First-principles data

Task: estimate the DFT-HSE06 result for B at the Si position next to H at an interstitial site in tetragonal HfSiO4 (I41/amd) (q = -1, S = 1/2, approximately C1 symmetry) (remark: this charge is never the stable one).
Answer: net spin on all the B atoms 0.43 electrons, net spin on all the H atoms 0.00 electrons, net spin on all the Hf atoms 0.08 electrons, net spin on all the O atoms 0.33 electrons and net spin on all the Si atoms 0.15 electrons

Task: estimate the r2SCAN on HSE06 geometries result for C on B's site next to N on B's site in h-BN (P63/mmc) (at the measured lattice, charge 0, spin 1/2, about C1 symmetry).
Answer: net spin on all the B atoms 0.14 electrons, net spin on all the C atoms 0.04 electrons and net spin on all the N atoms 0.82 electrons